First-principles data

At the r²SCAN level, 4H-SiC (P63mc) with Ge on 6.25% of the Si sites (3.0×10²¹ cm⁻³) (periodic array of neutral dopants, site beside 4 C (hexagonal), at the undoped r2SCAN lattice, site symmetry 3m) (remark: not checked against measurements; another form is close in energy, and other methods may prefer it) shows a mean NN distance dNN of Ge of 1.949 Å, a shortest nearest-neighbour bond length at the germanium atom of 1.944 Å, a longest first-neighbour distance around the germanium atom of 1.965 Å, an off-centre displacement of germanium of 0.00 Å, an average first-nearest-neighbor (1NN) distance at the host site prior to substitution of 1.888 Å and a mean Δa/a0 (free cell) of 0.313 %.